Relaxed structures from a DFT study of N on Te's site at the Te core of the 30° Shockley partial in CdTe (F-43m)

They can include metastable forms and reference structures, such as a clean host or a free molecule. Learned potentials proposed many of the starting structures, and made any amorphous part.

The defect in the dipole's cell (Cd288NTe287, charge +3), relaxed in r2SCAN:
576
Lattice="24.8616 -22.7179 1.0841 23.4425 22.7179 -1.3517 0 0 18.5481" pbc="T T T"
Te 14.396 10.845 -0.655
Cd 33.16 11.912 -0.689
Te 30.514 10.898 -0.561
Te 19.826 7.081 -0.477
Te 27.887 7.089 -0.456
Cd 30.543 8.066 -0.535
Te 22.479 10.857 -0.484
Cd 17.084 11.786 -0.543
Cd 25.156 11.808 -0.487
Te 17.122 14.641 -0.545
Te 25.167 14.645 -0.463
Cd 19.817 15.574 -0.469
Cd 27.835 15.617 -0.51
Cd 27.965 4.257 -0.359
Cd 22.51 8.019 -0.442
Te 19.892 18.422 -0.384
Te 27.894 18.449 -0.432
Cd 22.587 19.388 -0.364
Cd 25.519 0.466 -0.156
Te 30.863 -0.516 -0.142
Cd 33.479 0.51 -0.145
Cd 31.093 -3.356 0.101
Te 36.621 -4.201 0.201
Cd 14.972 -3.354 0.22
Cd 36.595 -7.083 0.324
Cd 12.348 -7.013 0.538
Te 12.281 -4.16 0.556
Cd 39.333 -3.374 0.609
Te 9.687 -7.97 0.68
Cd 7.117 -3.284 0.831
Te 7.379 -0.45 0.828
Te 39.607 -0.498 0.917
Te 47.67 -0.491 0.86
Cd 45.007 0.465 0.921
Cd 4.687 0.442 1.046
Te 4.905 3.283 1.327
Cd 7.603 4.204 1.255
Cd 39.962 4.371 1.322
Te 7.663 7.057 1.438
Te 39.932 7.177 1.402
Cd 37.239 0.76 1.565
Te 37.256 3.518 1.636
Cd 10.342 8.01 1.586
Cd 34.527 8.143 1.617
Te 34.507 10.965 1.62
Te 13.128 3.264 1.681
Cd 13.06 11.816 1.652
Cd 15.798 4.255 1.805
Te 15.769 7.09 1.751
Te 31.893 7.117 1.781
Cd 18.461 8.019 1.828
Te 18.445 10.861 1.78
Te 26.497 10.861 1.83
Cd 21.132 11.797 1.83
Cd 29.164 11.821 1.766
Te 29.162 14.655 1.799
Cd 31.933 4.293 1.867
Te 23.86 7.077 1.882
Cd 26.532 8.027 1.862
Te 21.156 14.64 1.85
Cd 23.838 15.592 1.858
Te 23.912 18.433 1.947
Cd 26.593 19.399 1.901
Te 21.275 3.301 1.95
Te 29.304 3.287 1.969
Cd 23.953 4.243 1.975
Te 18.826 -0.483 2.129
Cd 13.569 0.478 2.126
Cd 21.492 0.473 2.125
Te 26.859 -0.502 2.175
Te 34.868 -0.499 2.186
Cd 29.516 0.46 2.165
Cd 24.432 -18.46 2.44
Te 24.365 -4.268 2.365
Te 32.491 -4.27 2.434
Cd 18.985 -3.315 2.39
Cd 27.045 -3.338 2.363
Te 21.744 -19.421 2.51
Te 24.484 -15.622 2.526
Cd 27.173 -14.69 2.498
Te 27.184 -11.843 2.519
Te 21.773 -8.032 2.525
Te 29.85 -8.048 2.492
Cd 24.456 -7.108 2.473
Te 16.326 -4.275 2.535
Cd 35.182 -3.368 2.483
Cd 19.177 -14.614 2.622
Te 35.241 -11.856 2.637
Cd 21.824 -10.868 2.561
Cd 29.864 -10.896 2.552
Cd 16.399 -7.109 2.637
Cd 32.537 -7.131 2.554
Te 19.138 -11.788 2.666
Te 37.943 -8.037 2.66
Cd 13.746 -10.845 2.804
Te 13.715 -8.013 2.815
Cd 40.642 -7.137 2.855
Te 40.704 -4.274 2.927
Cd 8.376 -7.088 3.046
Cd 43.421 -3.356 3.018
Cd 11.041 -3.285 3.004
Te 8.392 -4.25 3.152
Te 43.634 -0.509 3.225
Cd 41.013 0.51 3.238
Cd 8.555 0.608 3.225
Te 11.151 -0.471 3.291
Te 3.402 -0.483 3.412
Cd 0.721 0.464 3.458
Te 41.204 3.316 3.62
Te 8.939 3.379 3.658
Cd 38.581 8.121 3.722
Cd 11.673 4.249 3.911
Te 11.699 7.085 3.928
Te 35.892 7.227 3.928
Cd 35.856 4.426 3.965
Te 14.405 10.859 3.985
Cd 33.157 11.853 3.965
Te 17.23 3.334 4.143
Cd 14.394 8.004 4.061
Cd 30.533 8.045 4.105
Te 30.502 10.875 4.082
Cd 17.092 11.791 4.095
Cd 25.154 11.807 4.149
Te 17.122 14.644 4.093
Cd 27.84 15.601 4.128
Te 33.285 3.321 4.191
Te 19.82 7.093 4.161
Te 27.875 7.074 4.184
Cd 22.508 8.024 4.194
Te 22.475 10.86 4.153
Te 25.166 14.645 4.175
Cd 19.816 15.572 4.17
Te 27.895 18.442 4.223
Te 25.288 3.284 4.311
Cd 27.95 4.243 4.281
Cd 19.923 4.265 4.252
Te 19.889 18.42 4.252
Cd 22.583 19.381 4.27
Cd 17.554 0.546 4.436
Te 14.952 -0.504 4.484
Te 22.837 -0.496 4.456
Te 30.868 -0.514 4.499
Cd 25.506 0.456 4.477
Cd 33.483 0.514 4.494
Cd 28.442 -18.467 4.73
Te 20.314 -4.257 4.727
Te 28.417 -4.278 4.69
Cd 31.099 -3.354 4.738
Cd 22.998 -3.33 4.672
Te 25.752 -19.417 4.756
Cd 20.449 -18.441 4.836
Te 28.507 -15.628 4.823
Cd 23.164 -14.665 4.849
Cd 31.2 -14.704 4.849
Cd 25.844 -10.898 4.837
Te 25.808 -8.054 4.791
Cd 20.411 -7.097 4.835
Cd 28.489 -7.124 4.806
Te 36.621 -4.204 4.839
Te 20.479 -15.609 4.926
Te 31.221 -11.851 4.866
Te 23.158 -11.827 4.872
Te 33.914 -8.052 4.882
Cd 15.018 -3.308 4.862
Cd 33.908 -10.916 4.961
Cd 17.783 -10.841 4.984
Te 17.725 -8.005 4.976
Cd 36.593 -7.086 4.964
Te 15.102 -11.774 5.113
Cd 12.392 -7.174 5.182
Te 12.403 -4.342 5.235
Cd 39.334 -3.375 5.248
Te 9.704 -8.036 5.358
Cd 7.109 -3.302 5.506
Te 47.649 -0.496 5.495
Te 39.615 -0.499 5.554
Cd 44.989 0.467 5.554
Te 7.448 -0.454 5.695
Cd 12.535 0.415 5.652
Cd 4.732 0.465 5.756
Te 4.909 3.302 5.979
Cd 7.588 4.267 5.994
Cd 39.962 4.367 5.951
Te 39.93 7.174 6.019
Te 7.67 7.098 6.115
Cd 37.244 0.756 6.197
Te 13.003 3.191 6.223
Te 37.256 3.514 6.266
Cd 10.377 7.976 6.277
Cd 34.525 8.125 6.262
Te 34.509 10.944 6.281
Cd 13.06 11.811 6.295
Cd 15.713 4.131 6.382
Te 15.728 6.995 6.388
Te 31.889 7.105 6.421
Te 18.424 10.824 6.418
Cd 29.154 11.811 6.405
Te 29.157 14.646 6.441
Cd 31.93 4.282 6.503
Te 23.845 7.065 6.519
Cd 18.41 7.974 6.462
Cd 26.52 8.016 6.5
Te 26.486 10.851 6.466
Cd 21.11 11.772 6.47
Te 21.141 14.618 6.488
Cd 23.822 15.575 6.498
Te 21.239 3.285 6.599
Te 29.3 3.279 6.604
Cd 23.924 4.231 6.618
Te 23.891 18.417 6.585
Cd 26.569 19.38 6.555
Te 18.853 -0.531 6.747
Te 26.848 -0.506 6.811
Te 34.872 -0.502 6.823
Cd 21.527 0.459 6.768
Cd 29.506 0.452 6.802
Te 24.368 -4.276 6.986
Cd 27.047 -3.341 6.994
Te 21.74 -19.42 7.148
Cd 24.427 -18.459 7.078
Cd 27.171 -14.68 7.144
Te 29.853 -8.064 7.127
Te 21.772 -8.04 7.145
Cd 24.456 -7.117 7.105
Te 32.491 -4.275 7.072
Cd 18.97 -3.381 7.066
Cd 35.182 -3.371 7.12
Te 24.485 -15.621 7.164
Cd 19.176 -14.624 7.25
Te 27.184 -11.837 7.159
Cd 21.824 -10.876 7.19
Cd 29.873 -10.916 7.184
Cd 32.536 -7.136 7.189
Te 35.248 -11.88 7.294
Te 19.138 -11.797 7.281
Te 37.943 -8.043 7.299
Cd 16.379 -7.053 7.301
Te 16.27 -4.208 7.258
Cd 13.758 -10.888 7.456
Te 13.729 -8.06 7.505
Cd 40.641 -7.141 7.495
Te 40.705 -4.278 7.565
Cd 11.123 -3.503 7.606
Cd 8.378 -7.107 7.699
Cd 43.421 -3.356 7.658
Te 8.414 -4.263 7.812
Te 43.636 -0.51 7.868
Cd 41.016 0.514 7.879
Te 3.345 -0.498 8.037
Te 11.54 -0.676 8.061
Cd 0.676 0.469 8.097
Cd 8.381 0.604 8.162
Te 41.2 3.321 8.257
Te 8.959 3.324 8.353
Cd 38.589 8.077 8.356
Cd 11.728 4.066 8.601
Cd 35.854 4.404 8.6
Te 11.713 6.942 8.598
Te 35.894 7.204 8.566
Te 14.397 10.821 8.62
Cd 33.131 11.83 8.615
Cd 14.376 7.964 8.694
Cd 30.524 8.029 8.743
Te 30.48 10.857 8.724
Cd 17.082 11.772 8.732
Te 17.118 14.627 8.73
Te 17.099 3.302 8.814
Te 33.281 3.31 8.827
Te 19.785 7.062 8.796
Te 27.865 7.066 8.821
Cd 22.481 7.995 8.831
Te 22.456 10.834 8.791
Cd 25.135 11.786 8.785
Te 25.147 14.624 8.812
Cd 19.812 15.565 8.808
Cd 27.816 15.589 8.766
Te 25.286 3.278 8.94
Cd 19.838 4.237 8.885
Cd 27.948 4.236 8.915
Te 19.887 18.414 8.89
Te 27.872 18.421 8.863
Cd 22.582 19.381 8.915
Te 22.834 -0.498 9.113
Te 30.863 -0.522 9.134
Cd 25.506 0.452 9.12
Cd 33.478 0.503 9.129
Cd 17.896 0.662 9.052
Te 28.412 -4.283 9.323
Cd 23.038 -3.33 9.301
Te 14.068 -0.592 9.26
Te 25.742 -19.416 9.395
Cd 28.43 -18.464 9.389
Te 25.804 -8.057 9.428
Cd 28.486 -7.13 9.435
Te 20.364 -4.285 9.356
Cd 31.094 -3.361 9.374
Cd 20.448 -18.44 9.477
Te 28.5 -15.626 9.468
Cd 23.161 -14.666 9.487
Cd 31.189 -14.698 9.528
Te 23.152 -11.827 9.509
Te 31.217 -11.848 9.515
Cd 25.84 -10.902 9.48
Te 33.911 -8.053 9.52
Cd 20.433 -7.128 9.473
Te 36.619 -4.208 9.476
Te 20.474 -15.607 9.562
Cd 17.794 -10.871 9.607
Cd 33.905 -10.914 9.6
Te 17.75 -8.036 9.582
Cd 36.592 -7.089 9.601
Cd 14.81 -3.373 9.575
Te 15.122 -11.822 9.749
Cd 12.339 -7.282 9.854
Cd 39.331 -3.378 9.883
Te 9.64 -8.061 10.041
Te 12.25 -4.458 9.997
Cd 7.112 -3.373 10.185
Te 39.609 -0.501 10.187
Te 47.657 -0.497 10.155
Cd 44.997 0.464 10.2
Cd 4.637 0.435 10.387
Te 7.326 -0.527 10.486
Te 4.899 3.274 10.612
Cd 39.96 4.366 10.595
Cd 7.595 4.193 10.732
Te 39.927 7.172 10.673
Cd 37.239 0.752 10.835
Te 7.668 7.042 10.761
Te 37.254 3.51 10.907
Cd 10.365 7.952 10.899
Cd 34.524 8.101 10.898
Te 34.512 10.917 10.912
Cd 13.055 11.796 10.926
Te 13.044 3.159 11.038
Te 15.737 7.014 11.031
Cd 29.14 11.803 11.048
Cd 31.929 4.272 11.141
Te 31.885 7.095 11.057
Cd 18.424 7.982 11.117
Cd 26.512 8.01 11.137
Te 18.428 10.829 11.057
Te 26.474 10.845 11.105
Cd 21.115 11.776 11.11
Te 21.146 14.621 11.125
Te 29.121 14.636 11.088
Cd 23.828 15.579 11.14
Te 21.233 3.28 11.206
Te 29.297 3.275 11.239
Cd 15.726 4.168 11.179
Cd 23.92 4.225 11.242
Te 23.838 7.059 11.153
Te 23.902 18.419 11.222
Cd 26.577 19.398 11.213
Te 18.787 -0.518 11.422
Te 26.849 -0.51 11.449
Cd 29.507 0.45 11.438
Cd 21.483 0.454 11.414
Te 34.867 -0.505 11.46
Te 24.37 -4.274 11.633
Cd 18.996 -3.378 11.649
Cd 27.05 -3.344 11.633
Cd 24.429 -18.46 11.727
Cd 24.458 -7.115 11.743
Te 32.489 -4.275 11.709
Te 21.741 -19.422 11.787
Te 24.479 -15.622 11.803
Cd 27.171 -14.695 11.801
Te 27.18 -11.848 11.8
Cd 21.822 -10.878 11.832
Cd 29.86 -10.903 11.823
Te 29.847 -8.055 11.764
Te 21.775 -8.041 11.797
Cd 32.533 -7.136 11.826
Te 16.322 -4.282 11.794
Cd 35.18 -3.373 11.757
Cd 13.239 0.41 11.807
Cd 19.173 -14.624 11.888
Te 35.246 -11.904 11.92
Te 19.135 -11.797 11.923
Te 37.939 -8.055 11.933
Cd 16.403 -7.126 11.905
Cd 13.773 -10.961 12.093
Te 13.765 -8.141 12.123
Cd 40.636 -7.148 12.129
Te 40.699 -4.284 12.201
Cd 10.922 -3.578 12.349
Cd 43.415 -3.361 12.293
Cd 8.316 -7.069 12.379
Te 43.623 -0.514 12.501
Cd 41.005 0.51 12.513
Te 8.227 -4.239 12.612
Te 3.379 -0.491 12.737
Cd 0.713 0.465 12.758
Te 41.198 3.316 12.897
Te 10.789 -0.716 13.008
Cd 38.588 8.091 13.011
Te 8.892 3.164 13.052
Cd 8.025 0.388 13.178
Cd 35.857 4.407 13.242
Te 11.688 6.974 13.243
Te 35.896 7.207 13.209
Cd 33.146 11.831 13.239
Cd 11.603 4.113 13.29
Cd 14.367 7.968 13.333
Te 14.392 10.828 13.256
Te 19.823 7.088 13.437
Cd 30.528 8.033 13.378
Te 22.485 10.867 13.429
Te 30.492 10.862 13.356
Cd 17.079 11.774 13.368
Cd 25.162 11.835 13.425
Te 17.116 14.629 13.366
Cd 19.809 15.564 13.443
Cd 27.858 15.701 13.405
Te 17.225 3.321 13.47
Te 33.283 3.313 13.467
Cd 27.946 4.238 13.549
Cd 19.923 4.259 13.529
Te 27.869 7.068 13.454
Cd 22.51 8.03 13.47
Te 25.192 14.675 13.45
Te 19.882 18.412 13.525
Te 27.977 18.539 13.502
Cd 22.578 19.372 13.545
Te 25.283 3.281 13.57
Te 22.819 -0.493 13.744
Cd 25.493 0.453 13.749
Te 14.955 -0.563 13.818
Te 30.865 -0.518 13.771
Cd 17.561 0.535 13.763
Cd 33.48 0.507 13.768
Cd 23.014 -3.328 13.938
Te 25.754 -19.417 14.036
Te 20.334 -4.261 13.991
Te 28.414 -4.278 13.964
Cd 31.096 -3.356 14.011
Cd 28.467 -18.518 14.063
Cd 20.443 -18.44 14.112
Te 28.505 -15.663 14.11
Cd 23.156 -14.665 14.125
Cd 31.18 -14.695 14.147
Te 23.152 -11.827 14.148
Te 31.213 -11.845 14.143
Cd 25.837 -10.896 14.114
Te 25.804 -8.053 14.066
Cd 20.425 -7.103 14.113
Cd 28.485 -7.123 14.074
Te 36.619 -4.209 14.112
Te 20.471 -15.608 14.199
Cd 33.905 -10.923 14.225
Te 33.911 -8.058 14.152
Te 17.748 -8.034 14.228
Cd 36.591 -7.091 14.234
Cd 15.037 -3.394 14.154
Cd 17.793 -10.869 14.25
Te 15.118 -11.807 14.426
Cd 12.407 -7.315 14.461
Te 12.459 -4.491 14.497
Cd 39.331 -3.378 14.52
Te 9.693 -8.06 14.64
Te 39.612 -0.502 14.83
Te 47.627 -0.504 14.775
Cd 44.976 0.469 14.83
Cd 7.026 -2.619 14.856
N 7.069 -0.437 14.936
Cd 5.006 0.296 15.014
Cd 39.962 4.363 15.234
Te 4.963 3.209 15.261
Cd 7.609 4.284 15.339
Te 39.933 7.168 15.315
Te 7.666 7.106 15.396
Cd 37.242 0.753 15.477
Te 37.256 3.51 15.549
Cd 10.368 7.99 15.549
Cd 34.528 8.121 15.537
Te 34.517 10.94 15.55
Te 13.147 3.262 15.607
Cd 13.06 11.814 15.562
Te 15.765 7.083 15.668
Te 31.891 7.108 15.694
Cd 18.457 8.016 15.75
Te 18.442 10.857 15.693
Te 26.496 10.867 15.738
Cd 21.129 11.793 15.745
Cd 29.161 11.833 15.675
Te 29.15 14.668 15.705
Te 10.949 -0.649 15.791
Cd 15.828 4.251 15.769
Cd 31.93 4.284 15.777
Te 23.861 7.08 15.791
Cd 26.533 8.032 15.773
Te 21.153 14.635 15.761
Cd 23.835 15.588 15.768
Cd 26.567 19.406 15.798
Te 21.275 3.304 15.861
Te 29.3 3.283 15.874
Cd 23.953 4.246 15.887
Te 23.896 18.426 15.859
Cd 13.59 0.504 16.031
Te 18.845 -0.482 16.081
Te 26.848 -0.502 16.078
Te 34.869 -0.503 16.098
Cd 21.51 0.479 16.067
Cd 29.506 0.456 16.073
Te 24.365 -4.268 16.265
Te 32.489 -4.271 16.345
Cd 19.018 -3.316 16.32
Cd 27.044 -3.336 16.269
Te 21.734 -19.419 16.423
Cd 24.422 -18.458 16.352
Te 24.477 -15.62 16.438
Cd 27.167 -14.686 16.418
Te 27.178 -11.841 16.432
Te 21.774 -8.034 16.43
Te 29.847 -8.05 16.4
Cd 24.457 -7.108 16.38
Cd 35.181 -3.371 16.393
Cd 19.178 -14.625 16.529
Cd 21.824 -10.871 16.47
Cd 29.859 -10.899 16.452
Cd 32.533 -7.131 16.455
Te 16.363 -4.287 16.481
Te 35.248 -11.873 16.559
Te 19.141 -11.799 16.562
Te 37.943 -8.04 16.569
Cd 16.407 -7.124 16.56
Cd 11.012 -3.451 16.679
Cd 8.105 0.36 16.671
Cd 13.762 -10.887 16.759
Te 13.744 -8.06 16.82
Cd 40.642 -7.14 16.766
Te 40.704 -4.277 16.838
Cd 8.335 -7.01 16.918
Te 8.307 -4.162 16.946
Cd 43.422 -3.357 16.93
Te 43.631 -0.511 17.146
Cd 41.012 0.511 17.156
Te 3.368 -0.481 17.26
Cd 0.705 0.47 17.343
Te 41.202 3.318 17.537
Te 8.962 3.082 17.555
Cd 38.588 8.096 17.644
Te 35.896 7.213 17.845
Cd 11.646 4.089 17.869
Cd 35.855 4.413 17.879
Te 11.698 6.968 17.865
Cd 14.366 7.986 17.972
Te 17.223 3.304 18.091
Te 33.281 3.317 18.103
Te 25.307 3.294 18.214
Cd 19.91 4.246 18.167
Te 14.797 -0.523 18.371
Te 22.855 -0.488 18.385
Cd 17.459 0.485 18.362
Cd 28.453 -18.505 18.62
Te 20.354 -4.26 18.64
Te 28.409 -4.275 18.601
Cd 23.028 -3.322 18.583
Te 25.746 -19.415 18.661
Te 28.499 -15.652 18.727
Te 25.803 -8.05 18.704
Cd 28.485 -7.121 18.713
Cd 20.447 -18.436 18.752
Te 20.474 -15.603 18.843
Cd 23.16 -14.661 18.763
Cd 31.165 -14.664 18.783
Te 23.153 -11.822 18.787
Te 31.21 -11.821 18.78
Cd 25.839 -10.894 18.751
Te 33.911 -8.036 18.788
Cd 20.433 -7.098 18.751
Cd 17.803 -10.871 18.891
Cd 33.899 -10.894 18.858
Te 17.761 -8.04 18.874
Te 15.125 -11.803 19.054
